Task: estimate the r²SCAN result for tetragonal O1 Ti2 (P42/mnm, no. 136).
Answer: ΔE_f -1.93 eV per atom

Q: What does r²SCAN give for orthorhombic C1 Eu1 Ni3 Sm4 (Cmcm, no. 63)?
A: The ΔE_f is -0.26 eV per atom.

Task: estimate the r²SCAN result for rhombohedral Li3 Pm2 Sn1 Tl1 (R3m, no. 160).
Answer: ΔE_f -0.45 eV per atom

Task: estimate the GGA-PBEsol result for MgV2B6 (P63/mmc).
Answer: ΔE_f -0.59 eV per atom

Q: What does r2SCAN+rVV10 give for monoclinic Co1 Pt2 Te4 (C2/m, no. 12)?
A: The ΔE_f is -0.22 eV per atom.

Q: What does r²SCAN give for tetragonal Ga8 Mn4 Sc1 (I4/mmm, no. 139)?
A: The ΔE_f is -0.25 eV per atom.

Task: estimate the r2SCAN+U+rVV10 result for tetragonal Cl8 I2 Mn1 (P42/n, no. 86).
Answer: ΔE_f -0.56 eV per atom

Q: What does r2SCAN+rVV10 give for monoclinic B1 Ge1 O5 P1 (P21/c, no. 14) (non-spin-polarized)?
A: The ΔE_f is -2.19 eV per atom.

Q: What does r2SCAN+U give for monoclinic Ge4 Li8 Mn3 O15 (Cm, no. 8)?
A: The ΔE_f is -2.14 eV per atom.

Task: estimate the r2SCAN+rVV10 result for orthorhombic Ge1 Mn2 Se5 (C2221, no. 20).
Answer: ΔE_f -0.47 eV per atom

Task: estimate the r²SCAN result for Cu2RuWO6 (P-1).
Answer: ΔE_f -1.37 eV per atom

In the lab, Ca3 N2 (Ia-3) shows a formation enthalpy of -108.2 kcal/mol, or -0.9384 eV/atom (298 K).
Q: What does r²SCAN give for monoclinic Ca3 N2 (C2/m, no. 12)?
A: The ΔE_f is -0.91 eV per atom.

Task: estimate the r²SCAN result for hexagonal Fe1 Ir2 Re3 (P-6m2, no. 187).
Answer: ΔE_f -0.07 eV per atom

Q: What does r²SCAN give for monoclinic C3 Ta5 (Cm, no. 8)?
A: The ΔE_f is -0.71 eV per atom.

Task: estimate the r²SCAN result for orthorhombic Cr1 N3 Sm2 (Immm, no. 71).
Answer: ΔE_f -1.36 eV per atom

Q: What does r2SCAN+rVV10 give for monoclinic As2 Cu2 Zn1 (C2, no. 5)?
A: The ΔE_f is -0.06 eV per atom.

Task: estimate the r2SCAN+rVV10 result for PdCu2Sb2 (P-3m1).
Answer: ΔE_f -0.03 eV per atom

Task: estimate the r²SCAN result for Co2Ni (Fd-3m).
Answer: ΔE_f 0.21 eV per atom

Q: What does r²SCAN give for triclinic O5 Ru1 Sr1 (P-1, no. 2)?
A: The ΔE_f is -1.47 eV per atom.

Q: What does r²SCAN give for cubic Ba4 Ge29 Zn5 (F-43m, no. 216)?
A: The ΔE_f is -0.15 eV per atom.

Q: What does r2SCAN+rVV10 give for monoclinic O2 Sn3 (P2/m, no. 10)?
A: The ΔE_f is -1.08 eV per atom.

Task: estimate the r²SCAN result for Fe2PdAg (I4/mmm).
Answer: ΔE_f 0.15 eV per atom

Task: estimate the r2SCAN+U+rVV10 result for monoclinic F4 Fe1 Nb1 O2 (C2, no. 5).
Answer: ΔE_f -2.88 eV per atom

Task: estimate the r²SCAN result for triclinic Fe5 Mn2 (P-1, no. 2).
Answer: ΔE_f 0.11 eV per atom